Q: What does HSE06-D3(BJ)//r²SCAN+rVV10 with a CCSD(T) cluster correction give for the etch step (*Ge)2(*GeH)GeH + F2(g) → (*Ge)2(*GeH)GeF + HF(g) (F2 replacing H) on H/Ge(100)-(2×1) with H-Ge-Ge-H dimers (1.28 nm² cell) (remark: r2SCAN+rVV10 missed its lab check on barriers; a lower path may exist; for an etchant aimed at that atom, though a free one may go elsewhere; no saddle was found; the molecule's second half may instead land elsewhere or escape)?
A: The overall barrier (largest rise from any state to a later one, desorption included) is 0.16 eV.

Q: What does LAK on r²SCAN geometries give for an O atom (bonded to 3 In and 1 Zn; 2.67 Å from the defect) at interstitial H (charge +1; as a hydroxyl; nearest metals Ga at 2.3 Å, In at 2.6 Å, In at 2.8 Å, Ga at 3.1 Å and In at 3.2 Å) in amorphous InGaZnO_x (In/Ga/Zn molar ratio 2/1/1) (remark: such values missed their lab check; a learned potential made the glass; includes a lasting rearrangement of the glass)?
A: The quadrupole coupling C_Q of ¹⁷O is -1.81 MHz.

Task: estimate the r²SCAN+rVV10 result for the band of the antisymmetric Si-N stretch of NH bonded to two Si (2 modes per cell) at the reacting site before the step N-H* + HfBr4 → N-HfBr3* + HBr on (0001)-oriented β-Si₃N₄ with 6.0 NH₂ and 6.0 NH surface species per nm² (1.5 nm² cell) (remark: not checked against measurements; less sure, as it couples to atoms that were held).
Answer: infrared intensity (per cell, field normal to the surface) 5.6 km/mol

Q: What does r²SCAN+rVV10//rev-vdW-DF2 give for H atom transfer from adsorbed CH₃CHCH₂ to the Si-terminated Mo₅Si₃(110) surface, leaving CH₃CHCH* (remark: not checked against measurements)?
A: The reaction energy (each species adsorbed separately) is 0.14 eV.

Task: estimate the HSE06 result for a nearest-neighbor N_O–N_O pair in monoclinic ZrO₂ in P2₁/c, #14 (charge +1, spin 1/2, on the O site with 3 Zr at a mean 2.09 Å and the O site with 3 Zr at a mean 2.09 Å, about C1 symmetry, nucleus: O with 4 Zr at 2.16 to 2.28 Å, 5.09 Å from the atom with the most spin).
Answer: net p spin on the atom (in its PAW sphere) 0.005 electrons

Task: estimate the HSE06 on r²SCAN+rVV10 geometries result for a 6-layer stack of BN in Ab Ca Ab Ca Ab Bc stacking (sites lettered from the bottom, anions in capitals) (remark: not checked against measurements).
Answer: share of the conduction band minimum on layer 5 from the bottom 36 % and share of the conduction band minimum on layer 6 from the bottom 31 %

Q: What does binary-encounter-Bethe (BEB) theory on Hartree-Fock orbitals with an ωB97M-V threshold give for gaseous CHI2 (name: diiodomethyl radical) (remark: this method missed its lab check)?
A: The peak total electron-impact ionization cross section is 12.6 Å².

Q: What does HISS + transition-state theory with r²SCAN prefactors give for an O vacancy holding two H in amorphous In-Ga oxide (In:Ga = 1:5) (mean over sites) (remark: a learned potential made the glass; not checked against measurements)?
A: The log10 of the lowest-barrier hop's rate per second (charge 0, from two H on metals to one H on metal and a hydroxyl, at 100 °C) is -3.1 and the log10 of the lowest-barrier hop's rate per second (charge 0, from two H on metals to one H on metal and a hydroxyl, at 250 °C) is 1.5.

Q: What does r2SCAN give for an O atom (bonded to 1 Ga and 3 Zn; 2.98 Å from the defect) at an O vacancy holding one H (charge +1; as H on metal; the missing O was bonded to 4 Zn; nearest metals Zn at 1.7 Å, Zn at 1.9 Å, Zn at 2.1 Å, Zn at 2.4 Å and Zn at 3.4 Å) in amorphous GaZnO_x (Ga/Zn = 1/2) (remark: such values missed their lab check; a learned potential made the glass)?
A: The quadrupole coupling C_Q of ¹⁷O is -2.45 MHz and the field-gradient asymmetry η is 0.65.

Task: estimate the HSE06 result for interstitial N in a stack of amorphous ZrO2 between TiN(001) electrodes with 5.2 more O per nm² (0.9 Å from the electrode's outer plane at interface 1, 8.6×10¹³ per cm²) (remark: one site in one model; not checked against measurements).
Answer: formation energy at the electrode's Fermi level (against N2 molecules) 1.84 eV

Q: What does r²SCAN+rVV10 give for rs-AlN with 37.5 cation% Mg and 12.5 cation% Mo (stress-free, one quasi-random Al24Mg18Mo6N48 cell)?
A: The effective coordination number of Al is 5.5, the mean bond length of Al is 2.039 Å, the effective coordination number of Mg is 5.8, the mean bond length of Mg is 2.148 Å, the effective coordination number of Mo is 4.8 and the mean bond length of Mo is 1.970 Å.

Task: estimate the LAK on r²SCAN geometries result for an O atom (neighbours Ga at 1.89 Å (which has 3 O), Zn at 1.96 Å (4 O), Zn at 2.10 Å (4 O), In at 2.20 Å (5 O); H at 2.17 Å; 1.71 Å from the defect) at an O vacancy holding one H (charge 0; as H on metal; the missing O was bonded to 1 In, 2 Ga and 1 Zn; nearest metals Zn at 1.7 Å, Ga at 1.9 Å, Ga at 2.3 Å, In at 2.7 Å and Ga at 3.2 Å) in amorphous InGaZnO_x (In/Ga/Zn molar ratio 1/3/6) (remark: not checked against measurements; a learned potential made the glass; it may ionize in a larger cell; this form is never the stable one in HSE06).
Answer: isotropic ¹⁷O hyperfine coupling -80.0 MHz, principal ¹⁷O hyperfine value (smallest in size) -68.0 MHz, principal ¹⁷O hyperfine value (middle in size) -68.0 MHz and principal ¹⁷O hyperfine value (largest in size) -105 MHz